crystal & symmetry & system & method & remark & result \\
\hline
cubic Cd₃SbCl₃ & Pm-3m & - & DFT (PBEsol) & - & density of states within about 0.2 eV of the Fermi level 0.110 states/eV per atom; shear modulus (Hill average) 20.56 GPa; Young's modulus (Hill average) 54.45 GPa; elastic constant C11 99.35 GPa; elastic constant C12 27.77 GPa; elastic constant C44 13.94 GPa \\
tetragonal Mg₅CuIn & P4/mmm & - & HSE06 hybrid DFT & - & density of states within about 0.2 eV of the Fermi level 0.270 states/eV per atom \\
tetragonal VAs₂ & I4/mmm & - & WC & - & density of states within about 0.2 eV of the Fermi level 0.660 states/eV per atom; mean Fermi velocity 5.179 10⁵ m/s \\
tetragonal La₂CoNiCu₂Si₄ & P4mm & (110) biaxial strain, ε = -1.5% & r2SCAN meta-GGA & doubtful & density of states within about 0.2 eV of the Fermi level 0.494 states/eV per atom \\
tetragonal TiNi₅Cu₂ & I4/mmm & (001) biaxial strain, ε = +0.8% & HSE12 & - & density of states within about 0.2 eV of the Fermi level 0.184 states/eV per atom; energy relative to the unstrained cell 0.629 meV/atom; mean in-plane stress, positive in tension 1.100 GPa \\
hexagonal Ti₄RuAlC₂ & P-6m2 & - & MS1 & - & density of states within about 0.2 eV of the Fermi level 0.616 states/eV per atom \\
hexagonal Ti₆CoS₂ & P-62m & - & r2SCAN meta-GGA & - & density of states within about 0.2 eV of the Fermi level 0.600 states/eV per atom \\
Hg₃Ga₃Se₄Te₂ & - & freestanding sheet & DFT-LDA & - & density of states within about 0.2 eV of the Fermi level 0.271 states/eV per atom \\
rhombohedral ZnInBiTe & R3m & - & HSE06 hybrid DFT & - & density of states within about 0.2 eV of the Fermi level 0.016 states/eV per atom \\
hexagonal Hf₃Ti₃CoSeS & P-6 & (0001) biaxial strain, ε = +1.6% & LDA+SOC & - & density of states within about 0.2 eV of the Fermi level 0.648 states/eV per atom \\
tetragonal Ba₂Pt₄GeSb₃ & P-4m2 & - & DFT-LDA & doubtful & density of states within about 0.2 eV of the Fermi level 0.566 states/eV per atom \\
W3CrB4 & Imm2 & -0.75% uniaxial strain along [100] & r2SCAN meta-GGA & - & density of states within about 0.2 eV of the Fermi level 0.395 states/eV per atom; energy relative to the unstrained cell 0.876 meV/atom; uniaxial stress, positive in tension -3.679 GPa \\
rhombohedral Sn₂Cd₂SeTe₃ & R-3m & - & r2SCAN meta-GGA & - & density of states within about 0.2 eV of the Fermi level 0.121 states/eV per atom \\
hexagonal Hf₃Ni₃Ge₂Si & P-62m & - & r2SCAN meta-GGA & - & density of states within about 0.2 eV of the Fermi level 0.452 states/eV per atom \\
Ti3NbRu2 & P4/mmm & on the lattice of Ti3NbCo2 & DFT (PBEsol) & - & density of states within about 0.2 eV of the Fermi level 0.584 states/eV per atom; shear modulus (Hill average) 99.86 GPa; Young's modulus (Hill average) 264.3 GPa; elastic constant C11 431.7 GPa; elastic constant C12 189.0 GPa; elastic constant C13 169.8 GPa \\
A15 V₃Au & Pm-3n & - & SCAN & - & density of states within about 0.2 eV of the Fermi level 1.580 states/eV per atom \\
TiNi6Al & Pmm2 & - & MGGAC & - & density of states within about 0.2 eV of the Fermi level 0.731 states/eV per atom \\
orthorhombic Nb₂PtLi₃ & Pmm2 & at the lattice parameters of Nb₂PtPd₃ & vdW-DF-cx & - & density of states within about 0.2 eV of the Fermi level 0.674 states/eV per atom \\
rhombohedral Ti₄IrNi₃ & R-3m & (0001) biaxial strain, ε = +1.6% & DFT-LDA & - & density of states within about 0.2 eV of the Fermi level 1.338 states/eV per atom \\
hexagonal Ba₃Mg₃In₂Ga & P-62m & biaxially strained by +3% in the (11-20) plane, cell otherwise fixed & HSE06 hybrid DFT & - & density of states within about 0.2 eV of the Fermi level 0.827 states/eV per atom; energy relative to the unstrained cell 10.54 meV/atom; mean in-plane stress, positive in tension 1.601 GPa \\
TiTaIrNi5 & Pmm2 & -1.5% biaxial strain in the (010) plane, other dimensions held & DFT (PBEsol) & doubtful: the average over energy may be far from the value at the Fermi level itself, and can even change the other way & density of states within about 0.2 eV of the Fermi level 0.346 states/eV per atom \\
Sc3Pt2Ga & Immm & +1% biaxial strain in the (010) plane & vdW-DF & - & density of states within about 0.2 eV of the Fermi level 0.549 states/eV per atom \\
V3O4Se2 & P3m1 & - & rVV10 & - & density of states within about 0.2 eV of the Fermi level 0.729 states/eV per atom; spin polarisation near the Fermi level -36.91 %; largest spin moment on one atom 0.446 μB \\
monoclinic In₃AlN₂As₂ & Cm & - & optB88-vdW & - & density of states within about 0.2 eV of the Fermi level 0.135 states/eV per atom \\
cubic Ta₂MoOs & Fm-3m & (111) biaxial strain, ε = +4.5% & revTPSS & - & density of states within about 0.2 eV of the Fermi level 0.247 states/eV per atom; mean Fermi velocity 4.572 10⁵ m/s \\
orthorhombic Ni₂Cu₃ & Immm & biaxially strained by +2% in the (100) plane, cell otherwise fixed & r2SCAN meta-GGA & - & density of states within about 0.2 eV of the Fermi level 0.904 states/eV per atom; largest spin moment on one atom 0.520 μB \\
tetragonal Sc₄ZrN₅ & I4/m & - & r2SCAN meta-GGA & - & density of states within about 0.2 eV of the Fermi level 0.142 states/eV per atom; shear modulus (Hill average) 174.8 GPa; Young's modulus (Hill average) 416.3 GPa; elastic constant C11 451.0 GPa; elastic constant C12 108.3 GPa; elastic constant C13 110.5 GPa \\
trigonal BaSi2 & P-3m1 & +1.5% biaxial strain in the (11-20) plane & HSE06 hybrid DFT & - & density of states within about 0.2 eV of the Fermi level 0.194 states/eV per atom; mean Fermi velocity 6.657 10⁵ m/s \\
tetragonal BeCu₂PbS₄ & I-42m & - & DFT (PBEsol) & - & density of states within about 0.2 eV of the Fermi level 0.358 states/eV per atom \\
tetragonal Fe₇Pt & I4/mmm & - & HSE06 hybrid DFT & - & density of states within about 0.2 eV of the Fermi level 0.345 states/eV per atom; spin polarisation near the Fermi level -32.86 %; largest spin moment on one atom 3.121 μB \\
orthorhombic MgCu₂GeTe₄ & Amm2 & - & r2SCAN meta-GGA & - & density of states within about 0.2 eV of the Fermi level 0.319 states/eV per atom \\
Sc2Ti2WAl3 & I-4m2 & - & r2SCAN meta-GGA & - & density of states within about 0.2 eV of the Fermi level 0.545 states/eV per atom \\